amorphous InGaZnO4, In atom (neighbours O at 2.03, 2.07, 2.09, 2.25 and 2.34 Å; nearest metal Ga at 3.22 Å; 5.47 Å from the defect) at an O vacancy holding one H (charge 0; as H on metal; the missing O was bonded to 1 Ga and 2 Zn; nearest metals Ga at 1.7 Å, Zn at 2.1 Å, In at 2.6 Å, Zn at 3.0 Å and Zn at 3.4 Å); LAK on r²SCAN geometries (remark: not checked against measurements; a learned potential made the glass; the isotropic part lacks core polarization; this form is never the stable one in HSE06); ¹¹⁵In isotropic hyperfine coupling constant: 109 MHz; principal hyperfine parameter A<sub>ii</sub> of ¹¹⁵In (smallest in magnitude): 106 MHz; second-strongest principal hyperfine coupling to the indium-115 nucleus: 106 MHz; largest-magnitude principal value of the ¹¹⁵In hyperfine tensor: 114 MHz
amorphous phase of In-Ga-Zn-O with 1:1:2 cation stoichiometry, In atom (neighbours O at 2.05, 2.12, 2.19, 2.22, 2.26 and 2.35 Å; nearest metal Zn at 3.02 Å; 4.73 Å from the defect) at an O vacancy (charge +1; the missing O was bonded to 2 In and 2 Zn; nearest metals Zn at 1.9 Å, In at 2.0 Å, In at 2.5 Å, Zn at 3.0 Å and Ga at 3.4 Å); HSE06 on r²SCAN geometries (remark: not checked against measurements; a learned potential made the glass; this method's Ga and In couplings were 30 to 70% too small in two measured radicals; the isotropic part lacks core polarization; this form is never the stable one in HSE06); ¹¹⁵In isotropic hyperfine coupling constant: 87.4 MHz; principal hyperfine parameter A<sub>ii</sub> of ¹¹⁵In (smallest in magnitude): 84.6 MHz; second-strongest principal hyperfine coupling to the indium-115 nucleus: 85.2 MHz; largest-magnitude principal value of the ¹¹⁵In hyperfine tensor: 92.2 MHz
non-crystalline In-Ga oxide of metal composition In:Ga = 1:2, In atom (neighbours O at 2.07, 2.09, 2.13, 2.13, 2.21 and 2.53 Å; nearest metal Ga at 3.01 Å; 3.4 Å from the defect) at an O vacancy (charge +1; the missing O was bonded to 3 Ga; nearest metals Ga at 1.9 Å, Ga at 2.0 Å, Ga at 2.5 Å, In at 3.2 Å and Ga at 3.3 Å); LAK on r²SCAN geometries (remark: not checked against measurements; a learned potential made the glass; it may ionize in a larger cell; the isotropic part lacks core polarization; this form is never the stable one in HSE06); ¹¹⁵In isotropic hyperfine coupling constant: 81.0 MHz; principal hyperfine parameter A<sub>ii</sub> of ¹¹⁵In (smallest in magnitude): 80.0 MHz; second-strongest principal hyperfine coupling to the indium-115 nucleus: 80.0 MHz; largest-magnitude principal value of the ¹¹⁵In hyperfine tensor: 84.0 MHz
amorphous In-Ga oxide (In:Ga = 1:1), In atom (neighbours O at 2.05, 2.09, 2.13, 2.18 and 2.20 Å; nearest metal In at 3.35 Å; 4.28 Å from the defect) at an O vacancy (charge +1; the missing O was bonded to 3 Ga; nearest metals Ga at 2.0 Å, Ga at 2.0 Å, Ga at 2.4 Å, In at 3.4 Å and Ga at 3.7 Å); r2SCAN (remark: not checked against measurements; a learned potential made the glass; it may ionize in a larger cell; this method's Ga and In couplings were 30 to 70% too small in two measured radicals; the isotropic part lacks core polarization; this form is never the stable one in HSE06); ¹¹⁵In isotropic hyperfine coupling constant: 71.9 MHz; principal hyperfine parameter A<sub>ii</sub> of ¹¹⁵In (smallest in magnitude): 71.4 MHz; second-strongest principal hyperfine coupling to the indium-115 nucleus: 71.4 MHz; largest-magnitude principal value of the ¹¹⁵In hyperfine tensor: 72.9 MHz
amorphous phase of In-Ga-Zn-O with 1:4:1 cation stoichiometry, In atom (neighbours O at 2.03, 2.16 and 2.25 Å; nearest metal Ga at 2.83 Å; 2.94 Å from the defect) with the most spin in its sphere at an O vacancy holding one H (charge 0; as H on metal; the missing O was bonded to 3 Ga; nearest metals Ga at 1.8 Å, Ga at 2.0 Å, Ga at 2.3 Å, In at 2.9 Å and Zn at 3.1 Å); HSE06 on r²SCAN geometries (remark: not checked against measurements; a learned potential made the glass; the structure isn't a minimum in HSE06; this method's Ga and In couplings were 30 to 70% too small in two measured radicals; the isotropic part lacks core polarization; this form is never the stable one in HSE06); ¹¹⁵In isotropic hyperfine coupling constant: 5268 MHz; principal hyperfine parameter A<sub>ii</sub> of ¹¹⁵In (smallest in magnitude): 5181 MHz; second-strongest principal hyperfine coupling to the indium-115 nucleus: 5183 MHz; largest-magnitude principal value of the ¹¹⁵In hyperfine tensor: 5440 MHz
non-crystalline In-Ga oxide of metal composition In:Ga = 3:1, In atom (neighbours O at 2.06, 2.06, 2.20, 2.22, 2.37 and 2.58 Å; nearest metal Ga at 3.05 Å; 4.5 Å from the defect) at an O vacancy (charge +1; the missing O was bonded to 3 In and 1 Ga; nearest metals Ga at 1.7 Å, In at 1.9 Å, In at 2.4 Å, In at 3.2 Å and Ga at 3.4 Å); r2SCAN (remark: not checked against measurements; a learned potential made the glass; it may ionize in a larger cell; this method's Ga and In couplings were 30 to 70% too small in two measured radicals; the isotropic part lacks core polarization; this form is never the stable one in HSE06); ¹¹⁵In isotropic hyperfine coupling constant: 174 MHz; principal hyperfine parameter A<sub>ii</sub> of ¹¹⁵In (smallest in magnitude): 170 MHz; second-strongest principal hyperfine coupling to the indium-115 nucleus: 170 MHz; largest-magnitude principal value of the ¹¹⁵In hyperfine tensor: 183 MHz
amorphous In-Ga-Zn oxide (In:Ga:Zn = 5:1:6), In atom (neighbours O at 2.04, 2.08, 2.12, 2.20 and 2.24 Å; nearest metal In at 3.02 Å; 3.03 Å from the defect) at interstitial H (charge 0; as H on metal; nearest metals Zn at 1.7 Å, Zn at 1.7 Å, In at 3.0 Å, Ga at 3.3 Å and Zn at 3.7 Å); r2SCAN (remark: a learned potential made the glass; the structure isn't a minimum in HSE06; this method's Ga and In couplings were 30 to 70% too small in two measured radicals; the isotropic part lacks core polarization; this form is never the stable one in HSE06); ¹¹⁵In isotropic hyperfine coupling constant: -37.8 MHz; principal hyperfine parameter A<sub>ii</sub> of ¹¹⁵In (smallest in magnitude): -37.3 MHz; second-strongest principal hyperfine coupling to the indium-115 nucleus: -37.6 MHz; largest-magnitude principal value of the ¹¹⁵In hyperfine tensor: -38.4 MHz
non-crystalline In-Ga oxide of metal composition In:Ga = 1:5, metal with the most spin at an O vacancy holding one H (charge 0; with one electron trapped on metals); HSE06 on r²SCAN geometries (remark: not checked against measurements; a learned potential made the glass; this method's Ga and In couplings were 30 to 70% too small in two measured radicals; the isotropic part lacks core polarization; such forms are almost never the stable ones; most sites may ionize in a larger cell; some sites aren't minima in HSE06); isotropic ¹¹⁵In hyperfine coupling (mean over 5 sites where that is In): 4971 MHz; isotropic ¹¹⁵In HFCC (minimum over 5 sites with In as that atom): 3005 MHz; ¹¹⁵In contact hyperfine constant (max over sites where that atom is In, N = 5): 6785 MHz; scatter (1σ) of the isotropic ¹¹⁵In hyperfine coupling (over 5 sites where that is In): 1570 MHz
amorphous In-Zn oxide (In:Zn = 5:1), In atom (neighbours O at 2.09, 2.11, 2.12, 2.15 and 2.17 Å; nearest metal In at 3.13 Å; 4.98 Å from the defect) at an O vacancy (charge +1; the missing O was bonded to 1 In and 2 Zn; nearest metals Zn at 1.8 Å, In at 2.0 Å, Zn at 2.3 Å, In at 3.1 Å and In at 3.6 Å); r2SCAN (remark: not checked against measurements; a learned potential made the glass; it may ionize in a larger cell; this method's Ga and In couplings were 30 to 70% too small in two measured radicals; the isotropic part lacks core polarization; this form is never the stable one in HSE06); ¹¹⁵In isotropic hyperfine coupling constant: 76.5 MHz; principal hyperfine parameter A<sub>ii</sub> of ¹¹⁵In (smallest in magnitude): 73.8 MHz; second-strongest principal hyperfine coupling to the indium-115 nucleus: 74.3 MHz; largest-magnitude principal value of the ¹¹⁵In hyperfine tensor: 81.4 MHz
amorphous phase of In-Ga-Zn-O with 2:1:1 cation stoichiometry, In atom (neighbours O at 2.03, 2.12, 2.15, 2.16 and 2.47 Å; nearest metal Ga at 3.10 Å; 2.49 Å from the defect) at an O vacancy (charge +1; the missing O was bonded to 3 In and 1 Zn; nearest metals In at 1.4 Å, In at 2.5 Å, In at 2.6 Å, Zn at 2.6 Å and Zn at 3.6 Å); LAK on r²SCAN geometries (remark: not checked against measurements; a learned potential made the glass; it may ionize in a larger cell; the isotropic part lacks core polarization; this form is never the stable one in HSE06); ¹¹⁵In isotropic hyperfine coupling constant: 394 MHz; principal hyperfine parameter A<sub>ii</sub> of ¹¹⁵In (smallest in magnitude): 384 MHz; second-strongest principal hyperfine coupling to the indium-115 nucleus: 385 MHz; largest-magnitude principal value of the ¹¹⁵In hyperfine tensor: 413 MHz
amorphous phase of In-Ga-Zn-O with 3:2:1 cation stoichiometry, In atom (neighbours O at 2.03, 2.06, 2.14 and 2.17 Å; nearest metal In at 3.16 Å; 2.7 Å from the defect) at an O vacancy (charge +1; the missing O was bonded to 2 In, 1 Ga and 1 Zn; nearest metals Ga at 2.0 Å, Zn at 2.5 Å, In at 2.7 Å, In at 3.1 Å and In at 3.6 Å); LAK on r²SCAN geometries (remark: not checked against measurements; a learned potential made the glass; it may ionize in a larger cell; the isotropic part lacks core polarization; this form is never the stable one in HSE06); ¹¹⁵In isotropic hyperfine coupling constant: 110 MHz; principal hyperfine parameter A<sub>ii</sub> of ¹¹⁵In (smallest in magnitude): 106 MHz; second-strongest principal hyperfine coupling to the indium-115 nucleus: 106 MHz; largest-magnitude principal value of the ¹¹⁵In hyperfine tensor: 119 MHz
amorphous phase of In-Ga-Zn-O with 3:1:2 cation stoichiometry, In atom (neighbours O at 2.05, 2.11, 2.18 and 2.28 Å; nearest metal Zn at 2.91 Å; 2.23 Å from the defect) at an O vacancy (charge +1; the missing O was bonded to 2 In and 1 Ga; nearest metals Ga at 1.7 Å, In at 2.2 Å, In at 2.4 Å, Ga at 3.2 Å and Zn at 3.4 Å); r2SCAN (remark: not checked against measurements; a learned potential made the glass; it may ionize in a larger cell; this method's Ga and In couplings were 30 to 70% too small in two measured radicals; the isotropic part lacks core polarization; this form is never the stable one in HSE06); ¹¹⁵In isotropic hyperfine coupling constant: 861 MHz; principal hyperfine parameter A<sub>ii</sub> of ¹¹⁵In (smallest in magnitude): 813 MHz; second-strongest principal hyperfine coupling to the indium-115 nucleus: 822 MHz; largest-magnitude principal value of the ¹¹⁵In hyperfine tensor: 948 MHz